Computed values

Ga2AlN3 [Imm2, orthorhombic], Vac(N)^{×} defect (next to 2 Al and 2 Ga), 30-atom cell, chemical potentials of the pure elements by optB86b-vdW (remark: doubtful: it includes the strain energy of another functional's geometry) → E_form 4.87 eV
Zr3Fe4Sb2 [P31m, trigonal], Vac(Zr)^{×} defect, 27-atom cell, chemical potentials of the pure elements by SevenNet-0 (machine-learned potential) → E_form 2.06 eV
WMoP2Cl2 [P3m1, trigonal], Vac(W)^{×} defect, 24-atom cell, chemical potentials of the pure elements by DFT (PBE) (remark: doubtful: it includes the strain energy of another functional's geometry) → E_form 1.83 eV
ceria (CeO2), Vac(O)^{×} defect, 24-atom supercell, Ce-rich conditions by DFT (PBE) → E_form -1.69 eV
LiC [Immm], neutral Li interstitial, 32-atom cell, Li-rich by DFT (PBE) → E_form 0.52 eV
InGa2P3 [P3m1, trigonal], O(i)^{×} defect, 24-atom cell, chemical potentials of the pure elements by SCAN (remark: doubtful: it includes the strain energy of another functional's geometry) → E_form -1.70 eV
Hf3Zr2CN4 [Cm, monoclinic], Vac(Zr)^{×} defect (next to 6 N), 30-atom cell, chemical potentials of the pure elements by DFT-LDA (remark: doubtful: it includes the strain energy of another functional's geometry) → E_form 3.57 eV
Ge4TeSe3 [R3m, rhombohedral], Vac(Te)^{×} defect, 32-atom cell, chemical potentials of the pure elements by PET-OMAD-S (machine-learned potential) → E_form 1.57 eV
CdZn3S4 [P3m1, trigonal], S(i)^{×} defect, 32-atom cell, chemical potentials of the pure elements by DFT-LDA (remark: doubtful: it includes the strain energy of another functional's geometry) → E_form 1.60 eV
TiNbSi4 [Amm2], neutral Ti vacancy, 30-atom cell, from the pure elements by DFT (PBE) → E_form 2.03 eV
K4IrO4 [I4/m, tetragonal], Ir(i)^{×} defect, 36-atom cell, chemical potentials of the pure elements by DFT-LDA (remark: doubtful: it includes the strain energy of another functional's geometry) → E_form 2.37 eV
Cs2SnI6 [Fm-3m], neutral Sn vacancy, 36-atom cell, from the pure elements by vdW-DF-cx (remark: doubtful: it includes the strain energy of another functional's geometry) → E_form 5.05 eV
NbW3Se8 [Pmm2], neutral Nb-on-W antisite (site 1 of 3), 24-atom cell, from the pure elements by r2SCAN+D3(BJ) → E_form -1.04 eV
Sr2CuO3 [Immm, orthorhombic], Vac(Sr)^{×} defect, 30-atom cell, chemical potentials of the pure elements by DFT (PBE) → E_form 5.68 eV
cubic CaF2, Vac(F)^{×} defect, 48-atom supercell, F-rich conditions by SevenNet-0 (machine-learned potential) → E_form 6.09 eV
ilmenite-type LiNbO3 [R-3], neutral Nb interstitial, 40-atom cell, from the pure elements by MACE-MPA-0 (machine-learned potential) → E_form 0.90 eV